Computed values

crystal & space group & functional & remark & formation energy [eV per atom] \\
\hline
ZrMoSi & Pnma & optB88-vdW & doubtful: it includes the strain energy of another functional's geometry & -0.7 \\